First-principles data

CrNiP [P-62m] by r2SCAN → CIE L* 74, redness (a*) -1, CIELAB b* 4, chroma (C*<sub>ab</sub>) 4
EuPaP<sub>2</sub> [No. 166] by r2SCAN → CIE L* 69, redness (a*) -1, CIELAB b* -1, chroma (C*<sub>ab</sub>) 2
BaMgPd<sub>2</sub> [No. 59] by r2SCAN → CIE L* 75, redness (a*) -1, CIELAB b* 9, chroma (C*<sub>ab</sub>) 10
Cu<sub>2</sub>Ag<sub>7</sub> [No. 139] by r2SCAN → CIE L* 94, redness (a*) 0.00, CIELAB b* 18, chroma (C*<sub>ab</sub>) 18
SrNiPdSb<sub>2</sub> [No. 129] by r2SCAN → CIE L* 71, redness (a*) 1, CIELAB b* 12, chroma (C*<sub>ab</sub>) 13
ordered In<sub>0.125</sub>Ga<sub>0.75</sub>Al<sub>0.125</sub> [No. 38] by r2SCAN → CIE L* 96, redness (a*) 0.00, CIELAB b* 0.00, chroma (C*<sub>ab</sub>) 0.00
Sc<sub>4</sub>Pt<sub>5</sub> [No. 193] by r2SCAN → CIE L* 79, redness (a*) 0.00, CIELAB b* 2, chroma (C*<sub>ab</sub>) 2
ZrTi<sub>4</sub>In [No. 65] by r2SCAN → CIE L* 80, redness (a*) 1, CIELAB b* 1, chroma (C*<sub>ab</sub>) 1
CuAuBi [No. 164] by r2SCAN+rVV10 → CIE L* 88, redness (a*) 2, CIELAB b* 4, chroma (C*<sub>ab</sub>) 5
YCu<sub>2</sub>Ge<sub>2</sub> [No. 129] by r2SCAN → CIE L* 77, redness (a*) 1, CIELAB b* 0.00, chroma (C*<sub>ab</sub>) 1
Eu5Bi3 [P63/mcm] by r2SCAN+rVV10 → CIE L* 69, redness (a*) -4, CIELAB b* -1, chroma (C*<sub>ab</sub>) 5
TaMo<sub>5</sub> [No. 65] by r2SCAN → CIE L* 81, redness (a*) 0.00, CIELAB b* -1, chroma (C*<sub>ab</sub>) 1